crystal, symmetry, system, method, remark, result
adsorbed MoO2Cl2 on clean anatase-TiO2(101), -, "coverage 0.86 per nm², intact", HSE06-D3//r2SCAN+rVV10, "not checked against measurements; partly dissociated, with a bond stretched by over 18%", adsorption energy (negative if bound) -1.86 eV
RuO4/RuAl(100) (Al-terminated), -, -, r2SCAN+rVV10//rev-vdW-DF2, the same calculation in rev-vdW-DF2 missed its lab check; the surface itself rearranges, "adsorption energy (negative if bound) -8.28 eV; formation energy (against Ru(s), H2O(g) and H2(g)) -1.10 eV"
"RhCl(CO) adsorbed on RhSi(011) (MnP type, b < a < c setting) with Si termination", -, -, optB88-vdW//rev-vdW-DF2, "the same calculation in rev-vdW-DF2 missed its lab check; some starts fell apart, so it may be short-lived", "formation energy (against Rh(s), CH4(g), H2O(g), HCl(g) and H2(g)) 0.00 eV"
"InMe2Cl adsorbed on hydroxylated α-Al2O3(0001), with 15.3 bridging OH per nm²", -, "coverage 0.73 per nm², intact", HSE06-D3//r2SCAN+rVV10, "not checked against measurements; counts from the monomer, though the vapour can be largely dimers", adsorption energy (negative if bound) -1.78 eV
5L-WS2 in the AbA/BcB/AbA/CaC/AbA stacking configuration, -, "sites lettered from the bottom, anions in capitals", LDA, not checked against measurements, lattice constant (fixed at the lone layer's) 3.131 Å; electrostatic potential step (vacuum above minus below) -2.3 mV; out-of-plane 2D polarization (positive upward) -0.020 pC/m
amorphous In-Ga-Zn oxide (In:Ga:Zn = 5:1:3), -, "O atom (bonded to 2 In and 2 Zn; 3.89 Å from the defect) at interstitial H (charge +1; as a hydroxyl; nearest metals Zn at 2.6 Å, In at 2.8 Å, Zn at 2.8 Å, In at 2.9 Å and Ga at 3.0 Å)", HSE06 on r2SCAN geometries, such values missed their lab check; a learned potential made the glass; includes a lasting rearrangement of the glass, quadrupole coupling C_Q of ¹⁷O -2.90 MHz
"fluorinated (10-10)-oriented wurtzite ZnO, fluorine areal density 11.9×10¹⁴ cm⁻²", -, "reaction Zn* + DME(g) → Zn(DME)* (DME = 1,2-dimethoxyethane) at a top Zn atom (originally bonded to 4 F and 1 O), 1.34 nm² cell", HSE06-D3(BJ)//r2SCAN+rVV10, "not checked against measurements; the surface is metastable, as it has a lower form", reaction energy of the ligand's uptake -1.19 eV
gaseous Ni(dmae)2, -, dmae: 2-dimethylaminoethoxo, ωB97M(2)//PBE0-D3(BJ), a ground state's spin is unsure, energy of the triplet relative to the singlet 66.8 kJ/mol
Ga vacancy near the interface of Al2O3 on GaN(0001), -, "0.8 Å into the GaN from interface 1, the Ga face, (0001), of GaN against Al2O3, at a site bonded to 3 N + 1 O", HISS, one site in one model; includes a wider rearrangement of the stack; not converged with the cell's size; a broken-symmetry spin state; the same calculation in HSE06 missed its lab check, effective correlation energy U (charge -1) 0.49 eV
TiN(100) (clean surface), -, "reaction MoO2Cl2 → MoO2Cl2* (between the inhibitors) at a full inhibitor layer of benzotriazole (bound by benzotriazole → C6H4N3* + ½ H2; 5.0 per nm²), less one molecule per cell,, 1.78 nm² cell, gas at 10 Pa", transition-state theory on rev-vdW-DF2//r2SCAN+rVV10, "not checked against measurements; from a constrained structure, not a true saddle; its electronic state is in doubt; the top may be a constrained point on the way into the layer; with estimated vibrations", "log10 of the net rate per site in s⁻¹, ignoring competing reactions (250 °C) -10.7; log10 of the net rate per site in s⁻¹, ignoring competing reactions (400 °C) -8.7; log10 of the net rate per site in s⁻¹, ignoring competing reactions (550 °C) -7.4"
Ru_n (n = 5) on an α-cristobalite SiO2(101) slab carrying 4.9 surface Si-CH3 units per nm², -, "lowest form found, unreacted with the surface", r2SCAN+rVV10, this method missed its lab check, energy per atom relative to the bulk metal 3.42 eV; binding energy per atom against free atoms (positive if bound) 3.25 eV
protonolysis reaction BCl3(g) + HI(g) → BCl2I(g) + HCl(g), -, -, transition-state theory with Eckart tunneling on ωB97M-V//ωB97X-D3(BJ), this method missed its lab check on rates, "log10 of the rate constant in cm³ molecule⁻¹ s⁻¹ (100 °C, high-pressure limit) -28.3; log10 of the rate constant in cm³ molecule⁻¹ s⁻¹ (200 °C, high-pressure limit) -25.0; log10 of the rate constant in cm³ molecule⁻¹ s⁻¹ (300 °C, high-pressure limit) -22.8; log10 of the rate constant in cm³ molecule⁻¹ s⁻¹ (400 °C, high-pressure limit) -21.2"
clean W(110), -, "Ru atom (in C8H10O2Ru; bonded to 6 C, and to 2 W of the surface) of reacted tricarbonyl(2,3-dimethylbutadiene)ruthenium (split into C8H10O2Ru (on W) and CO (on W)), coverage 0.88 per nm²", PBEsol ΔSCF on r2SCAN+rVV10 geometries, "its lab check passed, but had no case like this; its calibration, in a metal, may not carry over; other products may be lower; less sure for a transition metal in a compound", "core-level Ru 3d5/2 binding energy (from the Fermi level, calibrated to one measured line) 280.30 eV"
elementary step Ti(CH2)Cl3* + * → TiCl3* + CH2* on Si-terminated TiSi2(111) in the C54 phase, -, -, optB88-vdW//rev-vdW-DF2, the same calculation in rev-vdW-DF2 missed its lab check, activation barrier from the adsorbed reactant 0.24 eV
2H-WS2 (P63/mmc) with N on 6.25% of the S sites (2.3×10²¹ cm⁻³), -, "bulk layered crystal, periodic array of neutral dopants, at the undoped r2SCAN+rVV10 lattice, no spin-orbit coupling", TASK on r2SCAN+rVV10 geometries, not checked against measurements; its carriers are neither clearly free nor bound, shift of the conduction band edge on doping (aligned at the host's cores) 0.141 eV; spectral weight kept by the conduction band edge 86 %; share of the conduction band edge on N 0.6 %
low-density a-InGaZnO4 model with ρ = 5.24 g·cm⁻³, -, nearest metal to an H on metal at an O vacancy holding one H (charge -1; with two electrons trapped on metals), HSE06 on r2SCAN geometries, such values missed their lab check; a learned potential made the glass; some sites may ionize in a larger cell; some sites include a lasting rearrangement of the glass; most sites are probably less stable than at charge +1, size of the quadrupole coupling C_Q of ⁷¹Ga (mean over 15 sites where that is Ga) 18.3 MHz; size of the quadrupole coupling C_Q of ⁷¹Ga (lowest of 15 sites where that is Ga) 9.3 MHz; size of the quadrupole coupling C_Q of ⁷¹Ga (highest of 15 sites where that is Ga) 32.6 MHz; scatter (1σ) of the size of the quadrupole coupling C_Q of ⁷¹Ga (over 15 sites where that is Ga) 7.1 MHz; size of the quadrupole coupling C_Q of ⁷¹Ga (mean over the 12 sites where it's bonded to 3 O and 1 H) 19.3 MHz; size of the quadrupole coupling C_Q of ⁷¹Ga (mean over the 3 sites where it's bonded to 4 O and 1 H) 14.1 MHz
gas-phase protolysis InCp + HCOOH → In(HCOO) + CpH, -, -, r2SCAN-D4//ωB97X-D3(BJ), -, reaction enthalpy at 298 K 0.1 kJ/mol
Cl atom elimination from Sc(SiH3)Cl2 upon gas-phase electron capture to leave the Sc(SiH3)Cl⁻ anion, -, -, CCSD(T)//ωB97X-D3(BJ), not checked against measurements, thermochemical threshold energy at 0 K 3.81 eV
orthorhombic Nb4B3C2, "Cmcm, No. 63", "r2SCAN structure, axes c < a < b", r2SCAN + SOC, -, ballistic conductance per area (across the (001) plane) 0.427 ×10¹⁵ S/m²; ballistic conductance per area (across the (100) plane) 0.419 ×10¹⁵ S/m²; ballistic conductance per area (across the (010) plane) 0.162 ×10¹⁵ S/m²; ballistic conductance per area (across the (110) plane) 0.418 ×10¹⁵ S/m²; ballistic conductance per area (across the (101) plane) 0.410 ×10¹⁵ S/m²; ballistic conductance per area (across the (011) plane) 0.426 ×10¹⁵ S/m²
gaseous P(nPr)Cl2, -, -, PBE0-D3(BJ), -, dipole moment 2.50 D; HOMO energy -7.40 eV; calculated HOMO-LUMO gap 6.44 eV; zero-point energy 257.8 kJ/mol; standard entropy at 298 K 385 J/(mol K); harmonic wavenumber of the strongest infrared band 515 cm-1
8-layer stack of BN in Ab Bc Ca Ab Bc Ca Ab Bc stacking, -, "sites lettered from the bottom, anions in capitals", HSE06 on r2SCAN+rVV10 geometries, not checked against measurements, share of the valence band maximum on layer 6 from the bottom 0.00 %; share of the valence band maximum on layer 7 from the bottom 0.00 %; share of the valence band maximum on layer 8 from the bottom 0.00 %; conduction band minimum relative to the vacuum above (at M) -0.877 eV; share of the conduction band minimum on layer 1 from the bottom 0.00 %; share of the conduction band minimum on layer 2 from the bottom 0.00 %
the gas-phase dissociative electron attachment e⁻ + ScOBr → ScO + Br⁻, -, -, CCSD(T)//ωB97X-D3(BJ), not checked against measurements; some of this molecule's thresholds have a large triples correction, thermochemical threshold energy at 0 K 0.88 eV
reaction EtCpH* → (EtCp)* + H* on Si-terminated NiSi2(111), -, EtCpH: 1-ethylcyclopentadiene, rev-vdW-DF2, this method missed its lab check, activation barrier from the adsorbed reactant 1.08 eV; energy of the transition state relative to the gas-phase reactant -0.38 eV
HfSiO4, I41/amd, "interstitial H next to interstitial H, charge -2, C2 symmetry, atom: the other of the defect's two H, with 2 Si as neighbours", r²SCAN, -, bond angle Si-H-Si 161 degrees